Crystal; Symmetry; System; Functional; Remark; a_iso(⁷³Ge) [MHz]; ⁷³Ge axial hyperfine parameter b (defined by A∥ = a + 2b) [MHz]
germanium; -; substitutional Au impurity, at the measured lattice, charge 0, spin 1/2, about Cs symmetry, nucleus: Ge with 4 Ge at 2.44 to 2.45 Å, 4.0 Å from the atom with the most spin, mean of 2 alike; HSE06 hybrid DFT; "sensitive to the k-mesh; the isotropic part lacks core polarization"; -4.61; -1.06
α-quartz germanium(IV) oxide; P3121, no. 152; Mg-for-Ge substitution, charge +2, spin 2, about C1 symmetry, nucleus: Ge with 4 O at 1.72 to 1.82 Å, 3.42 Å from the atom with the most spin; HSE06 hybrid DFT; "a lower, rearranged state exists; the ground state is unsure; the isotropic part lacks core polarization"; 4.29; 0.08
zincblende SiGe; F-43m, no. 216; Hg-for-Si substitution, an ordered alloy, charge 0, spin 1, about C3v symmetry, nucleus: Ge with 3 Si at 2.37 Å and 1 Hg at 2.49 Å, 4.23 Å from the atom with the most spin; PBEsol on HSE06 geometries; "the ground state is unsure; the isotropic part lacks core polarization"; 2.99; 0.38